DFT results

crystal, symmetry, system, measured, theory, remark, ΔH_f [eV atom⁻¹]
orthorhombic In2AsPS6, #44, -, -, revTPSS, doubtful: it includes the strain energy of another functional's geometry, -0.13
orthorhombic ZrTa3Ga2, #42, -, -, BEEF-vdW, doubtful: it includes the strain energy of another functional's geometry, -0.26
monoclinic KMgSbBr2Cl4, #5, -, -, OFR2, -, -1.50
triclinic ZnTiO3, #2, -, "ZnTiO3 (R-3): formation enthalpy -309.1 kcal/mol, or -2.681 eV/atom (298 K)", LDA, -, -2.55
tetragonal Pd4Au4Ag, #139, -, -, PET-MAD-S 1.6 (machine-learned potential), -, -0.07
hexagonal V3WB8, #191, -, -, MACE-MPA-0 (machine-learned potential), -, -0.60
tetragonal Nb3Ru4Al, #123, -, -, PET-MAD-S 1.6 (machine-learned potential), -, -0.44
monoclinic RbGaP, #12, -, -, HSE06, -, -0.44
tetragonal Ti2TaRh3, #123, -, -, MACE-MPA-0 (machine-learned potential), -, -0.66
monoclinic Ta2CrS5Se, #8, -, -, r2SCAN, doubtful: it includes the strain energy of another functional's geometry, -1.03
Pd2AuZn, Fm-3m, -, -, r2SCAN, -, -0.35
tetragonal V4CoNi4, #139, -, -, r2SCAN, -, -0.09
monoclinic SnGeSiC7, #8, -, -, rMS-RPBEl, doubtful: it includes the strain energy of another functional's geometry, 0.72
hexagonal LaPdSi, #194, -, -, r2SCAN, -, -0.98
orthorhombic Ga2Al3P3Sb2, #44, -, -, PET-OMat-S (machine-learned potential), -, -0.32
rhombohedral ScPdCu3Ni, #160, -, -, optPBE-vdW, -, -0.37
tetragonal Mn2FeB2, #127, -, -, LDA, doubtful: it includes the strain energy of another functional's geometry, -0.41
monoclinic Mo2SSe2Te, #8, "atomically thin sheet, 1 layer", -, LDA, doubtful: it includes the strain energy of another functional's geometry, -0.65
Cd4HgO5, I4/m, -, -, HSE06, doubtful: it includes the strain energy of another functional's geometry, -0.86
MgIrZn, I4mm, -, -, PBEsol, -, -0.25
trigonal RbKAg2Te2, #164, -, -, WC, doubtful: it includes the strain energy of another functional's geometry, -0.62
tetragonal RbAlO2, #122, -, -, LDA, doubtful: it includes the strain energy of another functional's geometry, -2.85
tetragonal CeRuAsO, #129, -, -, PBEsol, -, -1.87
Y6Ru5Ag, Immm, -, -, PET-MAD-S 1.6 (machine-learned potential), -, -0.38
orthorhombic Ir6Zn3Al2Ga, #65, -, -, optB88-vdW, doubtful: it includes the strain energy of another functional's geometry, -0.44
tetragonal YScZr6Cu4, #107, -, -, BEEF-vdW, -, -0.12
calcite-type InBO3, R-3c, -, -, MACE-MPA-0 (machine-learned potential), -, -2.21
ZrTiI4, Cm, -, -, r²SCAN+D3(BJ)-ATM+SOC, doubtful: it includes the strain energy of another functional's geometry, -1.16
hexagonal W2Cr2CN3, #187, -, -, r2SCAN, -, -0.23
orthorhombic CrMoPt2Pd2, #25, -, -, MACE-MPA-0 (machine-learned potential), -, -0.18
triclinic MgHgZn2TeSe3, #1, -, -, PET-MAD-S 1.6+D3(BJ) (machine-learned potential), -, -0.77
tetragonal ordered Mg0.5Zn0.5Hf2, #123, -, -, vdW-DF-cx, doubtful: it includes the strain energy of another functional's geometry, -0.06